Formula & Case & Functional & Remark & Cu 2p3/2 binding energy (referenced to the Fermi level, calibrated to one measured line) [eV] & Cu 2p3/2 relative binding energy (substrate line set to zero) [eV] \\
\hline
Cu(111) (clean surface) & surface Cu atom (bonded to 9 Cu, and to C of the adsorbate; 0.1 Å above the adsorbate-free surface's top heavy atom; Cu-Cu 2.50 to 2.59 Å, Cu-adsorbate C 2.40 Å; one of 2 alike) beside reacted Cr(CO)6 (split into C5CrO5 (on Cu) and CO (on Cu)), adsorbate coverage of 1.14 per nm² & RPBE ΔSCF on r2SCAN+rVV10 geometries & its lab check passed, but had no case like this; other products may be lower & 932.66 & -0.15 \\